First-principles data

Eu2FeVO6 in P21/c was studied in r²SCAN+U, where its Eu 5d partial density of states at the Fermi level per eV per Eu atom equals 0.033, its Eu 4f partial density of states at the Fermi level per eV per Eu atom equals 4.09, its Fe 3d partial density of states at the Fermi level per eV per Fe atom equals 0.23, its V 3d partial density of states at the Fermi level per eV per V atom equals 0.52 and its O 2p partial density of states at the Fermi level per eV per O atom equals 0.096.
Within DFT-r2SCAN, Rh3Ir7 in C2/m is found to have a Rh 4d partial density of states at the Fermi level per eV per Rh atom of 0.91 and an Ir 5d partial density of states at the Fermi level per eV per Ir atom of 0.92.
Within DFT-r2SCAN, Mn3B in I-4 is found to have a Mn 3d partial density of states at the Fermi level per eV per Mn atom of 0.55 and a B 2p partial density of states at the Fermi level per eV per B atom of 0.095.
K2Mg5Sn3 in I4/mmm was studied in DFT-r2SCAN, where its Sn 5s partial density of states at the Fermi level per eV per Sn atom equals 0.008 and its Sn 5p partial density of states at the Fermi level per eV per Sn atom equals 0.69.
SrCa7Mn7TiO21 in P1 was studied in r²SCAN+U, where its Sr 4d partial density of states at the Fermi level per eV per Sr atom equals 0.011, its Ca 3d partial density of states at the Fermi level per eV per Ca atom equals 0.005, its Mn 3d partial density of states at the Fermi level per eV per Mn atom equals 0.24, its Ti 3d partial density of states at the Fermi level per eV per Ti atom equals 0.008 and its O 2p partial density of states at the Fermi level per eV per O atom equals 0.049.
Within DFT-r2SCAN, Ti3Se in P42/n is found to have a Ti 3d partial density of states at the Fermi level per eV per Ti atom of 0.81 and a Se 4p partial density of states at the Fermi level per eV per Se atom of 0.034.
NiGe3P4 in I-42m was studied in DFT-r2SCAN, where its Ni 3d partial density of states at the Fermi level per eV per Ni atom equals 0.023, its Ge 4s partial density of states at the Fermi level per eV per Ge atom equals 0.003, its Ge 4p partial density of states at the Fermi level per eV per Ge atom equals 0.003 and its P 3p partial density of states at the Fermi level per eV per P atom equals 0.006.
ScMn5Ga7 in Imm2 was studied in DFT-r2SCAN, where its Sc 3d partial density of states at the Fermi level per eV per Sc atom equals 0.65, its Mn 3d partial density of states at the Fermi level per eV per Mn atom equals 0.77, its Ga 4s partial density of states at the Fermi level per eV per Ga atom equals 0.047 and its Ga 4p partial density of states at the Fermi level per eV per Ga atom equals 0.22.
Rh2Se3 in Pbcn was studied in DFT-r2SCAN, where its Rh 4d partial density of states at the Fermi level per eV per Rh atom equals 0.077 and its Se 4p partial density of states at the Fermi level per eV per Se atom equals 0.045.
Within DFT-r2SCAN, CaRhN in P4/mmm is found to have a Ca 3d partial density of states at the Fermi level per eV per Ca atom of 0.16, a Rh 4d partial density of states at the Fermi level per eV per Rh atom of 0.62 and a N 2p partial density of states at the Fermi level per eV per N atom of 0.29.
Within DFT-r2SCAN, ScMgAgSn in Pmmm is found to have a Sc 3d partial density of states at the Fermi level per eV per Sc atom of 0.86, an Ag 4d partial density of states at the Fermi level per eV per Ag atom of 0.075, a Sn 5s partial density of states at the Fermi level per eV per Sn atom of 0.010 and a Sn 5p partial density of states at the Fermi level per eV per Sn atom of 0.30.
Within DFT-r2SCAN, La2AuZn4Al3 in P-4m2 is found to have a La 5d partial density of states at the Fermi level per eV per La atom of 0.77, a La 4f partial density of states at the Fermi level per eV per La atom of 0.073, an Au 5d partial density of states at the Fermi level per eV per Au atom of 0.087, a Zn 3d partial density of states at the Fermi level per eV per Zn atom of 0.011 and an Al 3p partial density of states at the Fermi level per eV per Al atom of 0.34.
MgCoGe in P4/nmm was studied in DFT-r2SCAN, where its Co 3d partial density of states at the Fermi level per eV per Co atom equals 0.61, its Ge 4s partial density of states at the Fermi level per eV per Ge atom equals 0.045 and its Ge 4p partial density of states at the Fermi level per eV per Ge atom equals 0.37.
Mg5Pd4Cu in P4/mmm was studied in DFT-r2SCAN, where its Pd 4d partial density of states at the Fermi level per eV per Pd atom equals 0.20 and its Cu 3d partial density of states at the Fermi level per eV per Cu atom equals 0.066.
Within r²SCAN+rVV10, SbTe3 in C2/m is found to have a Sb 5s partial density of states at the Fermi level per eV per Sb atom of 0.061, a Sb 5p partial density of states at the Fermi level per eV per Sb atom of 0.37, a Te 5s partial density of states at the Fermi level per eV per Te atom of 0.034 and a Te 5p partial density of states at the Fermi level per eV per Te atom of 0.55.
Co2Ni3Pd in R-3m was studied in DFT-r2SCAN, where its Co 3d partial density of states at the Fermi level per eV per Co atom equals 0.98, its Ni 3d partial density of states at the Fermi level per eV per Ni atom equals 0.93 and its Pd 4d partial density of states at the Fermi level per eV per Pd atom equals 0.36.